Crystal & Space group & Case & Functional & Average outward displacement of the defect's nearest neighbors [angstrom] & Greatest distance moved by any host atom [angstrom] \\
\hline
ordered In$_{0.5}$Ga$_{0.5}$Sb$_{0.25}$As$_{0.75}$ & #160 & neutral arsenic-on-indium antisite (next to 3 As and 1 Sb), simulation box of 32 atoms & r²SCAN & -0.010 & 0.034 \\
Ge$_{6}$Si & #12 & neutral germanium vacancy (site 1 of 6), simulation box of 42 atoms & PBE & -0.351 & 0.488 \\
YScInN3 & Pmmm & neutral Sc vacancy, 24-atom cell & PBE & 0.229 & 0.282 \\
ordered MgGe$_{0.5}$Si$_{0.5}$N$_{2}$ & #7 & neutral germanium-on-nitrogen antisite (site 2 of 4), simulation box of 32 atoms & PBE & 0.362 & 0.618 \\
ordered Mo$_{3}$Ga$_{0.5}$Al$_{0.5}$ & #200 & neutral gallium vacancy, simulation box of 32 atoms & PBEsol & -0.050 & 0.050 \\
Co2FeAl & Fm-3m & neutral Fe-on-Al antisite, 32-atom cell & PBEsol & -0.034 & 0.034 \\
ordered InAs$_{0.6}$Sb$_{0.4}$ & #8 & neutral arsenic-on-antimony antisite (site 1 of 2), simulation box of 30 atoms & PBEsol & -0.136 & 0.139 \\
ordered Cd$_{0.25}$Zn$_{0.75}$O & #156 & neutral zinc-on-cadmium antisite, simulation box of 32 atoms & LDA & -0.172 & 0.242 \\
ordered Hf$_{0.5}$Zr$_{0.5}$N & #187 & neutral nitrogen vacancy, simulation box of 36 atoms & r²SCAN & 0.028 & 0.093 \\
SnSi$_{5}$ & #42 & neutral tin vacancy (site 1 of 2), simulation box of 36 atoms & PBEsol & -0.389 & 0.663 \\
HfZrW4 & F-43m & neutral W-on-Zr antisite, 24-atom cell & PBE & -0.017 & 0.021 \\
Cd2HgS3 & P3m1 & neutral S vacancy (site 2 of 6), 36-atom cell & PBEsol & -0.332 & 0.783 \\
Al$_{3}$NPSb & #8 & neutral phosphorus vacancy, simulation box of 36 atoms & r²SCAN & -0.204 & 0.425 \\
ZnCd$_{2}$Te$_{3}$ & #156 & neutral zinc vacancy (site 2 of 2), simulation box of 36 atoms & PBE & -0.034 & 0.318 \\
TiSi$_{3}$O$_{8}$ & #12 & neutral oxygen vacancy (site 3 of 3), simulation box of 36 atoms & PBE & -0.026 & 0.070 \\
InAgAu$_{3}$ & #156 & neutral gold vacancy (next to 3 Ag, 6 Au and 2 In), simulation box of 30 atoms & PBEsol & -0.136 & 0.513 \\